Calculated properties

Compound	Space group	Case	Functional	Remark	Result
BaCd2Pd intermetallic	Cmcm	-	DFT-PBEsol	doubtful: the k-mesh, or the interpolation on it, may be too coarse	density of states within about 0.2 eV of the Fermi level 0.476 states/eV per atom
TaPt intermetallic	Pmma	-	DFT-PBEsol	-	volume 15.9 Å³/atom
LuFeSi (lutetium iron silicide)	Pnma	-	DFT-PBEsol	-	density of states within about 0.4 eV of the Fermi level 0.985 states/eV per atom; shear modulus (Hill average) 66.82 GPa; Young's modulus (Hill average) 173.0 GPa; Poisson's ratio (Hill average) 0.295; longitudinal speed of sound in a polycrystal 4.944 km/s; transverse speed of sound in a polycrystal 2.667 km/s
TiMnTe4	P-3m1	+3% biaxial strain in the (0001) plane, other dimensions held	DFT-HSE06	-	net moment 0.53 μB/atom